* BPSG with an atomic ratio B:P:Si = 3:2:14 (modeled as Si<sub>28</sub>B<sub>6</sub>P<sub>4</sub>O<sub>75</sub>), reaction B-O + HBr → B-Br + H-O of one molecule with one B-O bond, at one 1.35 Å bond picked for a low product, with the attacked B bonded to 3 O, and the leaving O to 1 B and 1 Si at an angle of 134° to the bond, in the product: r2SCAN+rVV10 (remark: the glass is a bond-switching model; the attacked bond doesn't fully break) Bader charge on B at the site of attack 2.30 e, Bader effective charge of the departing O atom -1.55 e, Bader effective charge of the Br atom originating from the molecule -0.62 e, q<sub>Bader</sub>(transferred H) 0.70 e
* amorphous Si<sub>28</sub>B<sub>24</sub>N<sub>54</sub>C<sub>8</sub>H<sub>10</sub> cell representing SiBCN with 8 at.% H, reaction B-N + HBr → B-Br + H-N of one molecule with one B-N bond, at one 1.47 Å bond picked for a low product, with the attacked B bonded to 3 N, and the leaving N to 3 B at angles of 96° and 118° to the bond, before the molecule comes: r2SCAN+rVV10 (remark: the glass is a bond-switching model) Bader charge on B at the site of attack 2.28 e, Bader effective charge of the departing N atom -2.25 e
* sp²-bonded a-BN, reaction B-N + H2S → B-SH + H-N of one molecule with one B-N bond, at the transition state for one representative 1.46 Å B–N bond, attacked B coordinated by 3 N, leaving N by 3 B at 121° and 129° to that bond: r2SCAN+rVV10 (remark: the glass is a bond-switching model) Bader charge on B at the site of attack 2.19 e, Bader effective charge of the departing N atom -2.10 e, Bader effective charge of the S atom originating from the molecule -0.36 e, q<sub>Bader</sub>(transferred H) 0.33 e